PET-OMat-S (machine-learned potential) gives MnFe11Ag4Pd2Ni2 in I4mm, #107 (remark: without LO-TO splitting) a highest zone-center phonon of 288 cm⁻¹.

PET-OMAD-S (machine-learned potential) predicts that Mg2Be3S4Se in Imm2, #44 (remark: without LO-TO splitting) has a highest zone-center phonon of 592 cm⁻¹.

PBEsol gives Ti2VMo2 in R-3m (remark: without LO-TO splitting) a highest zone-center phonon of 267 cm⁻¹.

PET-OMat-S (machine-learned potential) predicts that MoCoIrGe in F-43m, #216 (remark: without LO-TO splitting) has a highest zone-center phonon of 229 cm⁻¹.

r²SCAN predicts that TiAgAl in P63/mmc, #194 (remark: without LO-TO splitting) has a highest zone-center phonon of 312 cm⁻¹.

SevenNet-l3i5 (machine-learned potential) gives NbCo6Al5 in Cmmm, #65 (remark: without LO-TO splitting) a highest zone-center phonon of 341 cm⁻¹.

PBEsol gives In4BPSb4 in R3m, #160 (remark: without LO-TO splitting) a highest zone-center phonon of 530 cm⁻¹.

PET-OMAD-S (machine-learned potential) gives Si2GeSn in Pmm2, #25 (+4.5% biaxial strain in the (001) plane) (remark: without LO-TO splitting) a highest zone-center phonon of 413 cm⁻¹.

Stillinger-Weber (force field) gives Cd5Se4Te in R3m, #160 (remark: without LO-TO splitting) a highest zone-center phonon of 254 cm⁻¹.

PET-OMAD-S (machine-learned potential) predicts that La6ZrNbBi10 in P-31m, #162 (remark: without LO-TO splitting) has a highest zone-center phonon of 166 cm⁻¹.

PET-OMAD-S+D3(BJ) (machine-learned potential) gives C2N4O4S3 in C2/c, #15 (at 3 GPa) (remark: without LO-TO splitting) a highest zone-center phonon of 1549 cm⁻¹.

r2SCAN+D3(BJ) gives C8H8Fe2N8O4S2 in P-1, #2 (remark: doubtful: a label or description may not fit the structure that was computed; without LO-TO splitting) a highest zone-center phonon of 3215 cm⁻¹.

PET-OMAD-S (machine-learned potential) gives Ir2GaB2 in I4/mmm, #139 (remark: without LO-TO splitting) a highest zone-center phonon of 654 cm⁻¹.

vdW-DF-cx gives Ti6Al2O in P-3m1, #164 (remark: without LO-TO splitting) a highest zone-center phonon of 490 cm⁻¹.

r2SCAN+D3(BJ) predicts that C8H6O4 in P-1, #2 (at 1 GPa) (remark: without LO-TO splitting) has a highest zone-center phonon of 3261 cm⁻¹.

MACE-MPA-0 (machine-learned potential) predicts that In7NAs3Sb3 in R3m, #160 (remark: without LO-TO splitting) has a highest zone-center phonon of 485 cm⁻¹.